r2SCAN gives orthorhombic AlZnLa (Ima2, #46) an electrons per atom (filled shells, Al 3p) of 2.4 and a band centre from the Fermi level (filled shells, Al 3p) of -2.29 eV. r2SCAN predicts that monoclinic Al7Pd4Mg3 (C2/m, #12) has a reflectance (450 nm) of 66 %, a reflectance (550 nm) of 68 %, a reflectance (633 nm) of 70 % and a reflectance (650 nm) of 70 %. r²SCAN+U predicts that Mn6OF11 (Cm) has an electron mass (at 4° from [10−1]) of 1.4 m_e, an electron mass (at 9° from [101]) of 4.0 m_e and an electron mass (along b) of 4.9 m_e. r²SCAN+rVV10 gives monoclinic C8H12CdN10O2 (Cc, #9) an electron density of states mass of 7.6 m_e, an effective density of conduction states at 300 K of 5.3e+20 per cm³, a distance to the next conduction band of 0.00 eV, a hole mass of 15 m_e, a hole density of states mass of 11 m_e and an effective density of valence states at 300 K of 9.2e+20 per cm³. r²SCAN+U predicts that Sr2VMoO6 (Cmmm) has an electron mass (along a) of 0.48 m_e, an electron mass (along b) of 6.8 m_e and an electron mass (along c) of 14 m_e. r2SCAN predicts that monoclinic Ga2Ni4YCa2 (C2/m, #12) has an elastic constant (C46) of 11.5 GPa. r2SCAN gives Rh4AuZnGa2 (P4/mmm) a mean Bader basin volume (Rh) of 15.8 Å³, a mean Bader basin volume (Au) of 16.5 Å³, a mean Bader basin volume (Zn) of 10.3 Å³ and a mean Bader basin volume (Ga) of 11.3 Å³. r2SCAN predicts that Rh3BiH (Pm-3m) has an electrons per atom (filled shells, H 1s) of 1.1 and a band centre from the Fermi level (filled shells, H 1s) of -7.80 eV. r2SCAN gives the 119Sn Mössbauer spectrum of Ru2Sn3 (P-4c2) a mean isomer shift against CaSnO3 or SnO2 of 1.92 mm/s. r²SCAN+U predicts that tetragonal Ni2CaO4 (I41/amd, #141) has a theoretical least direct gap of 0.89 eV. HSE06 gives K2FeF5·H2O (C2/c) a theoretical band gap of 5.13 eV. r2SCAN gives monoclinic In3MgY6 (P21/m, #11) an electrons per atom (filled shells, Y 4d) of 2.1, a band centre from the Fermi level (filled shells, Y 4d) of -1.32 eV, an electrons per atom (filled shells, In 5s) of 1.2, a band centre from the Fermi level (filled shells, In 5s) of -5.69 eV, an electrons per atom (filled shells, In 5p) of 2.4 and a band centre from the Fermi level (filled shells, In 5p) of -1.82 eV.